Simulation summary

Calculations on perovskite-phase SrZrO3 with 2 indium substituted for zirconium and 1 oxygen vacancy for every 8 formula units (0 K clamped monodomain response, lowest-energy atomic arrangement found, zero-stress geometry in Pm, axes a_pc ≤ b_pc ≤ c_pc) with DFT-LDA (remark: not checked against measurements) yield a permittivity between fields of ±1 MV/cm (along a) of 29.7, a polarization induced by 1 MV/cm (along a) of 2.54 μC/cm² and an energy density stored at 1 MV/cm (along a) of 1.26 J/cm³.

With r2SCAN with a full core hole, we obtain for an O atom (of a hydroxyl; neighbours Zn at 2.02 Å (which has 5 O), In at 2.17 Å (6 O), Zn at 2.18 Å (5 O); H at 0.981 Å; 0.98 Å from the defect) at interstitial H (charge +1; as a hydroxyl; nearest metals Zn at 2.4 Å, Ga at 2.4 Å, In at 2.4 Å, Zn at 2.6 Å and In at 2.7 Å) in a-InGaZnO (In:Ga:Zn = 2:1:3) (broadening of 1 eV, energy axis shifted so the ZnO peak matches experiment) (remark: such values missed their lab check; a learned potential made the glass; includes a lasting rearrangement of the glass) an onset of the O K-edge absorption (where the cross-section reaches 0.25 Mb) of 533.66 eV, a centroid of the O K-edge absorption (over 528 to 548 eV) of 539.49 eV, a peak energy of the O K-edge absorption (1st of 2 peaks) of 537.7 eV and a peak energy of the O K-edge absorption (2nd of 2 peaks) of 539.5 eV.

With r²SCAN, we obtain for a Zn atom (bonded to 4 O; to 5 O without the defect; 2.44 Å from the defect) at interstitial H (charge +1; as a hydroxyl; nearest metals Zn at 2.4 Å, Zn at 2.5 Å, Zn at 2.5 Å, Zn at 2.6 Å and Zn at 2.6 Å) in amorphous indium-zinc oxide (1:5 In:Zn) (remark: such values missed their lab check; a learned potential made the glass; includes a lasting rearrangement of the glass) a quadrupole coupling C_Q of ⁶⁷Zn of 20.0 MHz and a field-gradient asymmetry η of 0.20.

With LC-ωPBE-D3(BJ)/SMD//B3LYP-D4, we obtain for the Si-N cleavage reaction in silicon nitride wet etching by aqueous OH⁻ (model cluster Si(NH2)3-NH2) (explicit solvation by 4 further H2O, 1 mol dm⁻³ etchant, by an associative mechanism) (remark: this method missed its lab check; in ωB97M-V/SMD it lies below a neighboring minimum, so is no barrier from that side) a Gibbs energy of the second transition state relative to the separated reactants (H transfer, 25 °C) of 37.7 kJ/mol.

Calculations on an O atom (bonded to 3 In; 3.07 Å from the defect) at an O vacancy holding one H (charge -1; as H on metal; the missing O was bonded to 1 In and 2 Zn; nearest metals Zn at 1.8 Å, In at 2.4 Å, Zn at 2.4 Å, In at 3.4 Å and Zn at 3.7 Å) in amorphous indium-zinc oxide (1:1 In:Zn) with LAK on r2SCAN geometries (remark: such values missed their lab check; a learned potential made the glass; it may ionize in a larger cell; metals trap two of the electrons, and in HSE06 such forms are almost never as stable as charge +1) yield a quadrupole coupling C_Q of ¹⁷O of 5.42 MHz.

Calculations on the reaction O-H* + O-SiMe(OMe)2* → (O)2SiMe(OMe)* + MeOH (later ligand exchange; following O-H* + SiMe(OMe)3 → O-SiMe(OMe)2* + MeOH; the grafted Si is bonded to one O of the surface) on OH-terminated amorphous SiO2 (4.1 OH nm⁻²) (lateral cell size 1.45 nm²) with r2SCAN+rVV10 (remark: one patch of a glass that a learned potential made) yield a lower bound on the transition state's imaginary frequency of 712 cm-1.

Calculations on a regular Hf-O bond near the interface of an orthorhombic HfO2(100) film on amorphous SiO2 (0.6 Å into the orthorhombic HfO2 from interface 1, total charge 0, reaction: Hf-O + HF → Hf-F + H-O) with RPBE (remark: one path at one site in one model; not checked against measurements) yield an energy of the initial state relative to the neutral site alone and HF in the gas of 0.09 eV, an energy of the transition state relative to the neutral site alone and HF in the gas of 0.66 eV and an energy of the final state relative to the neutral site alone and HF in the gas of 0.39 eV.

With r²SCAN, we obtain for F_O in a-In2O3 (n-type limit (E_F at the CBM), ½F2 and ½O2 reservoirs, O site with pre-defect bonds to In of 2.12, 2.15, 2.17 and 2.47 Å) (remark: a learned potential made the glass; not checked against measurements; one site in one model; includes a lasting rearrangement of the glass) a formation energy (charge +1) of -1.95 eV.

Calculations on substitutional Ir on the Pb site (IrPb) in B1 PbSe with DD-RSH-CAM (remark: this method missed its lab check) yield a highest stable charge of 1 e and a lowest stable charge of 0.00 e.

Calculations on the reaction Si-N + HBr → Si-Br + H-N of one molecule with one Si-N bond in silicon-rich hydrogenated amorphous silicon nitride (SiN:H) with 13% H (modelled as Si52N56H16) (at one 1.73 Å bond picked as typical, with the attacked Si bonded to 1 H and 3 N, and the leaving N to 1 H and 2 Si at angles of 107° and 149° to the bond) with r2SCAN+rVV10 (remark: the glass is a bond-switching model) yield a calculated gap of the cell at Γ (before the molecule comes) of 2.51 eV.

Calculations on an O atom (bonded to 1 In and 3 Zn; 3.32 Å from the defect) at an O vacancy (charge +2; the missing O was bonded to 4 Zn; nearest metals Zn at 1.8 Å, Zn at 1.9 Å, Zn at 2.0 Å, Zn at 2.1 Å and Zn at 3.0 Å) in amorphous indium-zinc oxide (1:3 In:Zn) with HSE06 on r2SCAN geometries (remark: such values missed their lab check; a learned potential made the glass) yield a quadrupole coupling C_Q of ¹⁷O of -3.49 MHz.

Calculations on Be on Si's site next to Mg on Si's site in 4H-SiC [P63mc] (on the hexagonal site of Si and the hexagonal site of Si, net spin 1 μB at charge -1 and 0 μB at charge -2, in a metastable form at charge -2) with DD-r2SCAN + one-dimensional multiphonon theory with HSE06 coupling (remark: the spin is unsure; from an extrapolated curve; other routes probably dominate; such values missed their lab check badly, and real capture can be far faster) yield a direct multiphonon capture cross-section at 300 K (hole capture at charge -2) of 1.4e-16 cm².

Calculations on P replacing Ta at the peak of the γ-surface path for a 1/2[1-11] displacement on (110) in Ta [Im-3m, cubic] with PBEsol on r2SCAN geometries (remark: not checked against measurements) yield a segregation energy (on the site nearest the fault plane, negative if bound) of -0.653 eV.

With r2SCAN on r2SCAN+rVV10 geometries, we obtain for an F atom (in F4Mo; bonded to Mo, and to Ga of the surface) of the adsorbed product of the step O-H* + O-MoF5* → (O)2MoF4* + HF (earlier: MoF6 binds at O-H and loses F as HF) on OH-terminated amorphous InGaZnO4 (6.9 OH nm⁻²) (θ = 0.86 nm⁻²) (remark: one small patch, and a learned potential made the glass; the surface is metastable, as it has a lower form; the product may have lower forms) a Bader charge of F (ground state) of -0.72 e, a Bader charge of F (with the core hole, counting its charge) of 0.00 e and an adsorbate's gain of Bader electrons with the core hole (which overstates the charge transfer) of 0.25.

Calculations on the reaction Zr* + en(g) → Zr(en)* (en = ethylenediamine) at a top Zr atom (originally bonded to 6 F) on (100)-oriented β-ZrF4 surface (A = 1.54 nm² per surface cell) with HSE06-D3(BJ)//r2SCAN+rVV10 (remark: not checked against measurements) yield a reaction energy of the ligand's uptake of -2.63 eV.

Calculations on a free-standing (001) film of 2 cation layers cut from monoclinic (P21/c) HfO2 (with 2 H2O taken up on each face per 26 Å² cell) with HSE06 on r2SCAN+rVV10 geometries (remark: not checked against measurements; the bare film is only metastable; sensitive to the arrangement of H) yield a change in ionisation energy from the bare film (from the bulk band edge, mean of both faces) of -1.14 eV.

Calculations on substitutional Sc at a site 4.5 Å below the Ti(0001) surface with BEEF-vdW on rescaled rev-vdW-DF2 geometries (remark: the same calculation in rev-vdW-DF2 missed its lab check on pure metals; magnetic, but relaxed without spin) yield a substitution energy (Sc taken from solid Sc, Ti returned to solid Ti) of 0.20 eV.

Calculations on brittle cleavage parallel to the (111) crystallographic plane of CdS [F-43m, cubic] (cleavage between adjacent Cd and S planes spaced 2.54 Å apart) with r2SCAN+rVV10 on r2SCAN geometries (remark: not checked against measurements) yield a peak traction (in rigid separation, estimated at r2SCAN's peak opening) of 13.3 GPa.

With PBEsol on r2SCAN geometries, we obtain for substitutional Bi on the Si site (BiSi) in TiSi2 [Fddd, orthorhombic] (remark: not checked against measurements) a solution energy (against bulk Bi and bulk Si) of 2.39 eV.

With RPBE//rev-vdW-DF2, we obtain for the conversion of adsorbed CCH2CHCC and adsorbed oxygen into adsorbed CCHCHCC and adsorbed OH on Ir(100) an activation barrier from the separately adsorbed reactants of 1.29 eV.

Calculations on Si-site P complexed with H in the vicinity of the interface between SiO2 and basal-plane 4H-SiC (depth 5.8 Å in the 4H-SiC, SiO2 on Si-face (0001), interface 1) with HSE (remark: one site in one model; the passivant doesn't stay bonded at the defect) yield a net spin moment (charge state +2) of 0.00 μB.

With TASK on r2SCAN geometries, we obtain for 4H-SiC (P63mc) with Be on 1.56% of the Si sites (7.6×10²⁰ cm⁻³) (periodic array of neutral dopants, site beside 4 C (hexagonal), at the undoped r2SCAN lattice, site symmetry 3m, no spin-orbit coupling) (remark: not checked against measurements; another form is close in energy, and other methods may prefer it; its carriers are neither clearly free nor bound; the valence band edge is ill-defined) a calculated mean energy of the minority-spin impurity band in the gap (above the valence band edge) of 0.23 eV, a calculated bottom of the minority-spin impurity band in the gap (above the valence band edge) of 0.14 eV, a calculated top of the minority-spin impurity band in the gap (above the valence band edge) of 0.34 eV, a filling of the minority-spin impurity band in the gap of 0.0 %, a share on Be of the minority-spin impurity band in the gap of 6 % and a share on Be's neighbors of the minority-spin impurity band in the gap of 34 %.

Calculations on ZnO (P63mc) with Be on 1.39% of the Zn sites (5.9×10²⁰ cm⁻³) (periodic array of neutral dopants, at the undoped r2SCAN lattice, no spin-orbit coupling) with r²SCAN (remark: not checked against measurements) yield a band velocity relative to the undoped band's (corrected for the array's band folding, conduction band, at the level that one electron per dopant would reach) of 0.99, a spectral weight kept by the unfolded band (conduction band, at the level that one electron per dopant would reach) of 99 %, a share of the band on Be (conduction band, at the level that one electron per dopant would reach) of 0.2 % and a share of the band on the replaced atom before doping (conduction band, at the level that one electron per dopant would reach) of 0.6 %.

Calculations on octafluorocyclobutane adsorbed on Si(111), with one CH3 on each top Si atom (molecularly adsorbed at 0.87 per nm²) with r2SCAN+rVV10 yield a net Bader charge on the adsorbate of -0.03 e and a vacuum level shift on adsorption of -0.03 eV.